| Formula | Symmetry | Theory | Result |
|---|---|---|---|
| Ta6Mo5Ga | Immm | DFT (r2SCAN) | σ_abs/V for a small spherical nanoparticle in water at λ = 400–700 nm 10 μm²/μm³; σ_abs/V for a small spherical nanoparticle in water at λ = 700–1350 nm 3.8 μm²/μm³ |
| Ge₂ON₂ | Cc | DFT (r2SCAN) | electron band mass 0.33 mₑ |
| Bi₄Po₃S₃ | R3m | r2SCAN+rVV10 | n(Bi 6s) per atom summed over filled states 2.0; Bi 6s-band center vs. VBM (occupied states) -10.55 eV; n(Bi 6p) per atom summed over filled states 2.5; n(Po 6p) per atom summed over filled states 4.2; Po 6p-band center vs. VBM (occupied states) -2.10 eV; n(S 3p) per atom summed over filled states 4.7 |
| Au₁₀Pd₂La | Fmmm | DFT (r2SCAN) | minimum Pd–Au interatomic distance 2.71 Å; shortest Au–Au distance 2.78 Å; minimum La–Au interatomic distance 3.20 Å |
| MnMoP₂ | P6₃/mmc | DFT (r2SCAN) | average volume per atom 13.9 A^3/atom |
| La3NBr6 | Pbca | r2SCAN+rVV10 | enthalpy of formation -2.27 eV/atom |
| Sr₂GeS₄ | Pnma | hybrid DFT (HSE06) | calculated band-gap energy 3.73 eV |
| SnGaAgS₄ | I4̄ | r2SCAN+rVV10 | Pugh's ratio B/G 2.29; longitudinal elastic wave velocity (vl) 3.75 km/s; speed of sound (transverse waves) 1.97 km/s; Debye-averaged speed of sound 2.20 km/s; Debye temperature TD 229 K; glass limit of κ_lat 0.52 W/mK |
| Sc2PuCl6 | C2/m | r2SCAN+rVV10 | n(Cl 3p) per atom summed over filled states 5.3; Cl 3p-band center vs. VBM (occupied states) -5.49 eV |
| ZnTmRbTe₃ | Cmcm | r2SCAN+rVV10 | effective mass of electrons along the crystallographic a axis 0.20 mₑ; electron m* (∥ c) 0.98 mₑ; me* along b 3.1 mₑ |
| C₂₄H₂₀N₂O₁₀ | P1 | r2SCAN+rVV10 | splitting of the top two valence bands 0.21 eV |
| SOBr₂ | Pca2₁ | r2SCAN+rVV10 shifted to the HSE06 gap | direct absorption onset at α = 1 μm⁻¹ 3.65 eV; calculated optical absorption onset relative to Eg 0.03 eV; direct absorption onset at α = 10 μm⁻¹ 3.95 eV; direct absorption coefficient at 589 nm 0.00 per μm; ideal solar cell efficiency η (thickness L = 0.5 μm, direct absorption) 0.7 % |
| NiNbTa | Ima2 | DFT (r2SCAN) | partial DOS of Ta 5d states at EF per eV and Ta atom 0.97; partial DOS of Nb 4d states at EF per eV and Nb atom 1.09; partial DOS of Ni 3d states at EF per eV and Ni atom 0.50 |
| Sc₃CP | Cmcm | DFT (r2SCAN) | log-log slope of magnetic moment versus volume 0.56; modulus of hydrostatic compression 112 GPa |
| Ni₅CuBr₁₂ | C2/m | r2SCAN+U+rVV10 | enthalpy of formation -0.62 eV/atom |
| SrLa2Se4 | Fd-3m | r2SCAN with spin–orbit coupling | energy separation of the spin-split valence bands 0.00 meV; linear-in-k valence-band spin-splitting parameter 0.00 eV Å; conduction-electron spin splitting 0.00 meV; conduction-band spin-splitting constant α 0.00 eV Å |
| Ba8P3NCl4 | R-3m | hybrid DFT (HSE06) | calculated band-gap energy 1.74 eV |
| Rb2Cr3MoF12 | C2/m | r2SCAN+U | enthalpy of formation -2.90 eV/atom |
| Al₃Tl₂NaF₁₂ | R3̄m | DFT (r2SCAN) | average volume per atom 13.8 A^3/atom |
| RhFe₅ | P4/mmm | DFT (r2SCAN) | magnetic moment on the rhodium atom 0.96 μB |
| InRhAu₂ | P4/mmm | DFT (r2SCAN) | shortest Au–Au distance 2.82 Å; minimum Rh–In interatomic distance 2.82 Å |
| NbTi₃C₄ | Cmmm | DFT (r2SCAN) | average QTAIM atomic volume of Ti 7.9 Å3; average QTAIM atomic volume of Nb 10.5 Å3; average QTAIM atomic volume of C 12.3 Å3 |
| Ti4NbN | C2/c | DFT (r2SCAN) | bulk modulus 149 GPa |
| InRhLa | P6̄2m | DFT (r2SCAN) | partial DOS of La 5d states at EF per eV and La atom 0.74; partial DOS of La 4f states at EF per eV and La atom 0.10; partial DOS of Rh 4d states at EF per eV and Rh atom 0.51; partial DOS of In 5s states at EF per eV and In atom 0.044; partial DOS of In 5p states at EF per eV and In atom 0.72 |
| RbNp2Br11 | Ibam | r2SCAN+U | minimum Np–Br interatomic distance 2.62 Å; minimum Rb–Br interatomic distance 3.66 Å |
| IrFeSrO₅ | P1̄ | r2SCAN+U | electron DOS effective mass 5.0 mₑ; conduction band effective density of states Nc at 300 K 2.8e+20 per cm³; gap to the next-higher conduction band in the same spin channel 0.02 eV; effective mass of a hole (m*h) 4.2 mₑ; m*_DOS,h 11 mₑ; effective density of states in the valence band at 300 K 9e+20 per cm³ |
| C15H14F2O3S | P-1 | hybrid DFT (HSE06) | calculated lowest direct bandgap 4.91 eV; calculated band-gap energy (incl. SOC) 4.91 eV |
| MoSc₂Na₂O₆ | C2/m | r2SCAN+U | magnetic moment on the molybdenum atom 1.13 μB |
| Ce₂CmO₆ | P3̄m1 | DFT (r2SCAN) | ΔEf with SOC -3.505 eV/atom; N(EF) with SOC 0.18 per eV per atom |
| Ag₃At₂Cl | Imm2 | r2SCAN+rVV10 | average QTAIM atomic volume of Ag 22.4 Å3; average QTAIM atomic volume of At 39.7 Å3; average QTAIM atomic volume of Cl 25.6 Å3 |
| IrCo₃Hf₂ | R3̄m | DFT (r2SCAN) | N(EF) with SOC 0.62 per eV per atom; atomization energy per atom with SOC 5.87 eV/atom |
| RuTbGe | Pnma | DFT (r2SCAN) | reflectance at a wavelength of 450 nm 47 %; reflectance at a wavelength of 550 nm 44 %; reflectance at a wavelength of 633 nm 49 %; reflectance at a wavelength of 650 nm 50 % |